First-principles data

Ga<sub>2</sub>BP<sub>3</sub> (No. 119) by PET-OMAD-S (machine-learned potential) (remark: doubtful) => mean κ<sub>lat</sub> (T = 300 K) 46.80 W/(m K), lattice thermal conductivity κ<sub>⊥</sub> (normal to c) at 300 K 53.09 W/(m K), average lattice thermal conductivity of the isotopically pure crystal at 300 K 49.49 W/(m K)
MgS (R3m) by PET-OMat-S+D3(BJ) (machine-learned potential) => mean κ<sub>lat</sub> (T = 300 K) 20.62 W/(m K), lattice thermal conductivity κ<sub>⊥</sub> (normal to c) at 300 K 21.45 W/(m K), lattice thermal conductivity κ<sub>L</sub> along c at 300 K 18.95 W/(m K), average lattice thermal conductivity of the isotopically pure crystal at 300 K 21.46 W/(m K)
sinoite (Si<sub>2</sub>N<sub>2</sub>O), under uniaxial strain of -0.5% in the [001] direction by PET-OMat-S (machine-learned potential) => mean κ<sub>lat</sub> (T = 300 K) 70.12 W/(m K), average lattice thermal conductivity of the isotopically pure crystal at 300 K 71.18 W/(m K)
Zn<sub>4</sub>STe<sub>3</sub> (No. 160) by PET-OMat-S (machine-learned potential) => mean κ<sub>lat</sub> (T = 300 K) 4.690 W/(m K), lattice thermal conductivity κ<sub>⊥</sub> (normal to c) at 300 K 4.727 W/(m K), lattice thermal conductivity κ<sub>L</sub> along c at 300 K 4.615 W/(m K), average lattice thermal conductivity of the isotopically pure crystal at 300 K 4.775 W/(m K)
AlGaIn2P4 (Amm2, #38) by PET-OMAD-S (machine-learned potential) => mean κ<sub>lat</sub> (T = 300 K) 31.97 W/(m K), average lattice thermal conductivity of the isotopically pure crystal at 300 K 32.32 W/(m K)
MgTe (Fm-3m) by PBEsol (remark: doubtful: two programs disagree under PBEsol) => mean κ<sub>lat</sub> (T = 300 K) 6.013 W/(m K), average lattice thermal conductivity of the isotopically pure crystal at 300 K 6.143 W/(m K)
Mg<sub>3</sub>TeS<sub>2</sub> (No. 36) by PET-OMat-S (machine-learned potential) => mean κ<sub>lat</sub> (T = 300 K) 7.219 W/(m K), average lattice thermal conductivity of the isotopically pure crystal at 300 K 7.457 W/(m K)
AlAgSe<sub>2</sub> (No. 115), +1.5% isotropic strain within the (001) plane by PBEsol (remark: doubtful: two programs disagree under PBEsol) => mean κ<sub>lat</sub> (T = 300 K) 2.042 W/(m K), lattice thermal conductivity κ<sub>⊥</sub> (normal to c) at 300 K 2.403 W/(m K), average lattice thermal conductivity of the isotopically pure crystal at 300 K 2.053 W/(m K)
ZnMg<sub>4</sub>O<sub>5</sub> (No. 166), under 12 GPa pressure by r²SCAN => mean κ<sub>lat</sub> (T = 300 K) 24.58 W/(m K), lattice thermal conductivity κ<sub>⊥</sub> (normal to c) at 300 K 29.93 W/(m K), lattice thermal conductivity κ<sub>L</sub> along c at 300 K 13.89 W/(m K), average lattice thermal conductivity of the isotopically pure crystal at 300 K 26.76 W/(m K)
r-BN (No. 160), under 3 GPa pressure by r2SCAN+rVV10 (remark: doubtful: two programs disagree under rev-vdW-DF2) => mean κ<sub>lat</sub> (T = 300 K) 339.4 W/(m K), lattice thermal conductivity κ<sub>⊥</sub> (normal to c) at 300 K 497.4 W/(m K); vs observed: BN (phase not stated) at ambient pressure: thermal conductivity = 390 W/(m K) (polycrystal, in the basal plane, 300 K, pyrolytic, 4.4% porosity); BN (zinc blende, F-43m) at ambient pressure: thermal conductivity = 7.4 W/(cm K) (300 K, highest experimentally achieved)
1T-HfS2 (P-3m1) by r2SCAN+D3(BJ) => mean κ<sub>lat</sub> (T = 300 K) 13.84 W/(m K), lattice thermal conductivity κ<sub>⊥</sub> (normal to c) at 300 K 19.10 W/(m K), lattice thermal conductivity κ<sub>L</sub> along c at 300 K 3.311 W/(m K), average lattice thermal conductivity of the isotopically pure crystal at 300 K 13.94 W/(m K)
Sc<sub>2</sub>SrO<sub>4</sub> (No. 63) by PET-OMAD-S+D3(BJ) (machine-learned potential) => mean κ<sub>lat</sub> (T = 300 K) 9.600 W/(m K), average lattice thermal conductivity of the isotopically pure crystal at 300 K 9.628 W/(m K)
MgO by PBEsol => mean κ<sub>lat</sub> (T = 300 K) 54.50 W/(m K), average lattice thermal conductivity of the isotopically pure crystal at 300 K 62.19 W/(m K); vs observed: thermal conductivity = 42 W/(m K) (298 K)
In<sub>4</sub>GeSb<sub>2</sub>Te (No. 121) by PET-MAD-S 1.6 (machine-learned potential) => mean κ<sub>lat</sub> (T = 300 K) 6.093 W/(m K), lattice thermal conductivity κ<sub>⊥</sub> (normal to c) at 300 K 6.084 W/(m K), lattice thermal conductivity κ<sub>L</sub> along c at 300 K 6.111 W/(m K), average lattice thermal conductivity of the isotopically pure crystal at 300 K 6.131 W/(m K)
ScGe<sub>2</sub>TaO<sub>8</sub> (No. 82) by PET-MAD-S 1.6 (machine-learned potential) => mean κ<sub>lat</sub> (T = 300 K) 7.863 W/(m K), lattice thermal conductivity κ<sub>⊥</sub> (normal to c) at 300 K 9.482 W/(m K), lattice thermal conductivity κ<sub>L</sub> along c at 300 K 4.625 W/(m K), average lattice thermal conductivity of the isotopically pure crystal at 300 K 7.916 W/(m K)
La2O2Te (I4/mmm), +0.75% uniaxial strain along [110] by PET-OMat-S (machine-learned potential) => mean κ<sub>lat</sub> (T = 300 K) 6.526 W/(m K), lattice thermal conductivity κ<sub>⊥</sub> (normal to c) at 300 K 8.310 W/(m K), lattice thermal conductivity κ<sub>L</sub> along c at 300 K 2.956 W/(m K), average lattice thermal conductivity of the isotopically pure crystal at 300 K 6.710 W/(m K)
AlSc<sub>2</sub>LuN<sub>4</sub> (No. 160) by r²SCAN (remark: doubtful) => mean κ<sub>lat</sub> (T = 300 K) 8.088 W/(m K), lattice thermal conductivity κ<sub>L</sub> along c at 300 K 5.211 W/(m K), average lattice thermal conductivity of the isotopically pure crystal at 300 K 8.091 W/(m K)
monoclinic HfO<sub>2</sub>, +1% isotropic strain within the (010) plane by PET-OMat-S (machine-learned potential) => mean κ<sub>lat</sub> (T = 300 K) 8.625 W/(m K), average lattice thermal conductivity of the isotopically pure crystal at 300 K 8.649 W/(m K); vs observed: unstrained HfO2 (monoclinic, P21/c): thermal conductivity = 1.14 W/(m K)
wurtzite CdSe (P63mc), +0.8% biaxial strain in the (11-20) plane by PET-OMAD-S (machine-learned potential) => mean κ<sub>lat</sub> (T = 300 K) 8.310 W/(m K), lattice thermal conductivity κ<sub>⊥</sub> (normal to c) at 300 K 7.840 W/(m K), lattice thermal conductivity κ<sub>L</sub> along c at 300 K 9.251 W/(m K), average lattice thermal conductivity of the isotopically pure crystal at 300 K 8.529 W/(m K); vs observed: unstrained CdSe (hexagonal, point group 6mm, P63mc): thermal conductivity = 6.2 W/(m K) (single crystal, in the basal plane, 293 K), thermal conductivity = 6.9 W/(m K) (single crystal, along c, 293 K); unstrained CdSe (wurtzite, P63mc): thermal conductivity = 6.2 W/(m K) (single crystal)
GeC<sub>7</sub> (No. 215) by PBEsol => mean κ<sub>lat</sub> (T = 300 K) 140.8 W/(m K), average lattice thermal conductivity of the isotopically pure crystal at 300 K 175.3 W/(m K)
GaAlAsSb (Pmm2) by PET-OMAD-S (machine-learned potential) => mean κ<sub>lat</sub> (T = 300 K) 29.31 W/(m K), average lattice thermal conductivity of the isotopically pure crystal at 300 K 29.73 W/(m K)
ZnMg<sub>2</sub>O<sub>3</sub> (No. 187), +2% isotropic strain within the (0001) plane by r²SCAN => mean κ<sub>lat</sub> (T = 300 K) 24.45 W/(m K), lattice thermal conductivity κ<sub>⊥</sub> (normal to c) at 300 K 22.08 W/(m K), lattice thermal conductivity κ<sub>L</sub> along c at 300 K 29.18 W/(m K), average lattice thermal conductivity of the isotopically pure crystal at 300 K 25.12 W/(m K)
beta-Ga2O3 (C2/m), -1.5% biaxial strain in the (001) plane by r²SCAN => mean κ<sub>lat</sub> (T = 300 K) 21.03 W/(m K), average lattice thermal conductivity of the isotopically pure crystal at 300 K 21.29 W/(m K); vs observed: unstrained Ga2O3 (β, C2/m): thermal conductivity = 21 W/(m K)
2H-AlCuO<sub>2</sub> (No. 194), +2% isotropic strain within the (11-20) plane by PET-OMat-S (machine-learned potential) => mean κ<sub>lat</sub> (T = 300 K) 33.86 W/(m K), lattice thermal conductivity κ<sub>⊥</sub> (normal to c) at 300 K 32.08 W/(m K), lattice thermal conductivity κ<sub>L</sub> along c at 300 K 37.43 W/(m K), average lattice thermal conductivity of the isotopically pure crystal at 300 K 34.27 W/(m K); vs observed: unstrained AlCuO2 (delafossite, R-3m): thermal conductivity = 3.5 W/(m K) (298 K, bulk material), thermal conductivity = 3.5 W/(m K) (298 K)